{"compound": "bare NiSi (010) substrate (Pnma axes, b < a, c)", "system": "surface Ni atom (bonded to 4 Si, and to 2 C of the adsorbate; 0.2 Å above the adsorbate-free surface's top heavy atom) beside intact adsorbed pyridine, coverage 0.89 × 10¹⁴ cm⁻²", "method": "r²SCAN on r²SCAN+rVV10 geometries", "remark": "the thin slab distorts; the surface is metastable, as it has a lower form", "Bader charge of Ni (ground state) [e]": -0.30, "Bader charge of Ni (with the core hole, counting its charge) [e]": 0.03}
{"compound": "cubic Y2O3", "space_group": "Ia-3", "system": "interstitial Na, in the lowest form on its migration path", "method": "hybrid DFT (HSE06)", "remark": "a rival form or path lies close; not checked against measurements", "isotropic principal value of the elastic dipole (positive if it expands the crystal) (charge +1, Fermi level at the valence band top) [eV]": 6.3}
{"compound": "gaseous CF3SO3H", "system": "name: trifluoromethanesulfonic acid", "method": "ωB97M-V//ωB97X-D3(BJ)", "change in the cation's energy on relaxing from the neutral's geometry [eV]": -1.11}
{"compound": "free-standing (101) slab of tetragonal (P42/nmc) HfO2 with 5 cation layers", "system": "hkl in the 3.6 × 3.6 × 5.2 Å cell setting, 4 HF/45 Å² adsorbed on each face", "method": "one-shot HSE06 on r²SCAN+rVV10 orbitals and geometries", "remark": "not checked against measurements; it may have no barrier to the lower form; sensitive to the arrangement of H; only metastable; the k-mesh can miss a band edge", "ionisation energy (face with the higher vacuum level) [eV]": 7.41, "ionisation energy (face with the lower vacuum level) [eV]": 7.35, "electron affinity (face with the higher vacuum level) [eV]": 1.01, "electron affinity (face with the lower vacuum level) [eV]": 0.95, "theoretical band gap (counting any surface states) [eV]": 6.40}
{"compound": "NH2/NH-terminated amorphous Si3N4 (4.3 NH2/nm², 4.3 NH/nm²)", "system": "reaction C2H5S2* → C2H4S + S* + H* at a full inhibitor layer of 1,2-ethanedithiol (bound by ethanedithiol + NH2* → C2H5S2* + NH3; 3.4 per nm²), cell footprint 1.16 nm²", "method": "r²SCAN+rVV10", "remark": "this method missed its lab check on layers' densities and losses; its edge-sharing tetrahedra may be unusually reactive; one patch of a glass that a learned potential made; other bonds change too; the reference surface relaxed to a lower form; the slab has a lower form", "activation barrier [eV]": 2.20, "reaction energy (to the adsorbed products) [eV]": 0.96, "reaction energy (to the separated products) [eV]": 1.54, "desorption energy of the gaseous product [eV]": 0.58}
{"compound": "Al(EtCp)Cl2 adsorbed on Al-terminated RuAl(100)", "method": "r²SCAN+rVV10//rev-vdW-DF2", "remark": "the same calculation in rev-vdW-DF2 missed its lab check", "adsorption energy (negative if bound) [eV]": -2.31, "formation energy (against Al(s), CH4(g), HCl(g) and H2(g)) [eV]": 3.14}
{"compound": "amorphous In-Ga-Zn-O (In:Ga:Zn = 5:1:6)", "system": "O atom (bonded to 3 In; 3.48 Å from the defect) at interstitial H (charge +1; as a hydroxyl; nearest metals Zn at 2.4 Å, Zn at 2.4 Å, In at 2.5 Å, Zn at 2.8 Å and In at 2.9 Å)", "method": "DFT (r2SCAN)", "remark": "not checked against measurements; a learned potential made the glass; without the cell's charged background, about 0.2 eV higher per unit of positive charge; with the core hole its sign may differ", "initial-state O 1s binding-energy shift (relative to its element's mean in the defect-free film) [eV]": -0.02, "initial-state O 1s binding-energy shift (relative to the same atom without the defect) [eV]": -0.01}
{"compound": "hydrogen interstitial defect in a-In-Ga-O, In/Ga = 1/2", "method": "DD-PBE0", "remark": "a learned potential made the glass; not checked against measurements", "standard deviation over samples of the transition level (+1/-1, between each charge's most stable site, counting only the hydride at -1) [eV]": 0.09, "standard deviation over samples of the transition level (+1/-1, between each charge's most stable site) [eV]": 0.11}
{"compound": "bare Co(0001)", "system": "WCl5 adsorbed, 0.84 nm² cell", "method": "r²SCAN+rVV10", "remark": "its electronic state is in doubt", "molecular adsorption energy (negative if bound) [eV]": -4.16}
{"compound": "fluorite calcium difluoride", "system": "oxygen-for-fluorine substitution (OF), lowest-energy configuration for each charge state", "method": "hybrid DFT (HSE06)", "remark": "the supercell may bias an open shell's anisotropy; not checked against measurements", "change in formation energy at a hydrostatic volume change of -1.5% (charge 0) [meV]": 18, "change in formation energy at a hydrostatic volume change of +1.5% (charge 0) [meV]": -18, "change in formation energy at -2% biaxial strain in the (001) plane in the most favourable orientation (charge 0) [meV]": -8, "change in formation energy at +2% biaxial strain in the (001) plane in the most favourable orientation (charge 0) [meV]": -119, "change in formation energy at -1% strain under uniaxial stress along [110] in the most favourable orientation (charge 0) [meV]": -1, "change in formation energy at +1% strain under uniaxial stress along [110] in the most favourable orientation (charge 0) [meV]": -16}
{"compound": "low-density a-InGaZnO4 (ρ = 5.53 g/cm³)", "system": "Ga atom (bonded to 4 O; 3.61 Å from the defect) at interstitial H (charge -1; as a hydroxyl; nearest metals Zn at 2.4 Å, Zn at 2.5 Å, Zn at 2.6 Å, In at 3.3 Å and Ga at 3.4 Å)", "method": "DFT (r2SCAN)", "remark": "such values missed their lab check; a learned potential made the glass; it may ionize in a larger cell; metals trap two of the electrons, and in HSE06 such forms are almost never as stable as charge +1; includes a lasting rearrangement of the glass", "quadrupole coupling C_Q of ⁷¹Ga [MHz]": -9.5, "field-gradient asymmetry η": 0.63}
{"compound": "HfO2 (Pca2₁) doped with Si at 6.25% of the cation sublattice", "system": "(001) thin film under +1% biaxial strain, one quasirandom Hf30Si2O64 supercell", "method": "r²SCAN+rVV10", "remark": "the polar phase is strongly distorted", "volume per cation site [Å³]": 33.49, "mean polar displacement of the anions from their fluorite sites [Å]": 0.187, "mean in-plane stress (positive if tensile) [GPa]": 3.6}
{"compound": "anatase TiO2", "space_group": "I41/amd", "system": "Ta on Ti's site", "method": "hybrid DFT (HSE06)", "remark": "a further charge may be stable; this method missed its lab check", "highest stable charge [e]": 1, "lowest stable charge [e]": 0.00}
{"compound": "wurtzite BeO", "space_group": "P63mc", "system": "vacancy on O's site, charge +2, no free-carrier scattering, 1e20 defects/cm³", "method": "r²SCAN + T-matrix and Boltzmann transport", "remark": "this method missed its lab check on dopants that give free carriers; the defect's scattering is probably a little low; a lower structure may have been missed; this charge state may not be the stable one", "lattice thermal conductivity at 300 K (perpendicular to c) [W/(m K)]": 156, "lattice thermal conductivity at 300 K (along c) [W/(m K)]": 161}
{"compound": "zinc blende AlN doped with Si on 12.5% of cation sites, charge-compensated by cation vacancies on 4.17% of cation sites", "system": "zero pressure, one Al40Si6N48 SQS", "method": "DFT-PBEsol", "remark": "not checked against measurements", "energy relative to the wurtzite phase [meV per formula unit]": 47.1}
{"compound": "Fe(CO)5 adsorbed on the α-cristobalite SiO2 (101) surface (4.9 single silanols nm⁻²)", "system": "associative (non-dissociative) adsorption at 0.61 nm⁻²", "method": "r²SCAN+rVV10", "remark": "this method missed its lab check", "adsorption energy (negative if bound) [eV]": -0.54}
{"compound": "GaP", "space_group": "F-43m", "system": "interstitial He at the antiphase boundary on (110), after sliding sideways from the ideal structure, charge 0", "method": "r²SCAN (VASP)", "remark": "not checked against measurements", "segregation energy (on the lowest site in the fault, negative if bound) [eV]": 0.014, "segregation energy (on the lowest site near the fault, negative if bound) [eV]": -0.029}
{"compound": "Ba-substituted anatase TiO2 with 1 Ba on the Ti sublattice and 1 vacancy on the O sublattice per 12 f.u.", "system": "lowest-energy config. found, stress σ = 0, s.g. P1, ideal anatase axes a ≤ b", "method": "DFT-PBEsol", "remark": "not checked against measurements; the anatase cell is partly reconstructed; includes local shifts around the defects", "mean polar displacement of Ti along a [Å]": 0.051, "mean polar displacement of Ti along b [Å]": 0.002, "mean polar displacement of Ti along c [Å]": 0.040, "ionic polarization from formal charges [μC/cm²]": 14.2}
{"compound": "ordered Hf0.5Zr0.5O2", "space_group": "Pc", "system": "tungsten-for-hafnium substitution (WHf), overall spin moment 1 μB when the defect charge is -5, 0 μB when it is -6", "method": "DFT (r2SCAN)", "remark": "one charge is never the lowest (negative U); the same atoms are lower as another defect; an unsure charge correction; one charge would lose its carrier to a band; the host also self-traps holes; such energies were too low in their lab check", "vertical emission energy if radiative (hole capture at charge -6) [eV]": 3.70}
{"compound": "bare W(110)", "system": "reaction C4H11OSi* + H2O → SiMe3(OMe) + OH* at a full inhibitor layer of methoxytrimethylsilane (bound by SiMe3(OMe) → SiC4H11O* + ½ H2; 2.7 per nm²), 1.48 nm² cell, gas at 10 Pa", "method": "transition-state theory on r²SCAN+rVV10", "remark": "this method missed its lab check on layers' densities and losses; some of the layer's molecules broke further as it was packed; the loss may only thin the layer", "log10 of the net rate per site in s⁻¹, ignoring competing reactions (150 °C)": -1.8, "log10 of the net rate per site in s⁻¹, ignoring competing reactions (250 °C)": -1.5, "log10 of the net rate per site in s⁻¹, ignoring competing reactions (350 °C)": -1.3, "log10 of the net rate per site in s⁻¹, ignoring competing reactions (450 °C)": -1.2}
{"compound": "Cl⁻ formation from gaseous ZnHCl by electron-induced ion-pair dissociation, leaving ZnH⁺", "method": "PBE0-D3(BJ)//ωB97X-D3(BJ)", "remark": "not checked against measurements", "thermochemical threshold energy at 0 K [eV]": 8.97}
{"compound": "gaseous Pd(EtCp)2", "method": "ωB97M-V//PBE0-D3(BJ)", "remark": "a ground state's spin is unsure", "ground-state spin multiplicity": 3}
{"compound": "hydrogen-terminated Si(001)-2×1 surface with one gallium atom just beneath the reaction site", "system": "reaction H* + H* → H2(g) (recombinative desorption) at the two atoms of one dimer (Si-H and Si-H), cell cross-section 2.36 nm² parallel to the surface", "method": "RPBE//r²SCAN+rVV10", "remark": "r2SCAN+rVV10 missed its lab check on barriers", "activation barrier [eV]": 2.05, "reverse barrier (from the adsorbed products) [eV]": 0.76}
{"compound": "Pca2₁ Hf0.5Zr0.5O2 with 6.25% Ca on cation sites, compensated by vacancies on 3.12% of O sites", "system": "at zero stress, one Hf15Zr15Ca2O62 SQS realization, spatially uniform switching, roles of polar and spacer layers exchanged", "method": "DFT (LDA)", "remark": "the same calculation in r2SCAN+rVV10 missed its lab check; real films switch at far lower fields", "intrinsic coercive field from the path's steepest slope (forward) [MV/cm]": 9.5, "intrinsic coercive field from the path's steepest slope (backward) [MV/cm]": 2.6}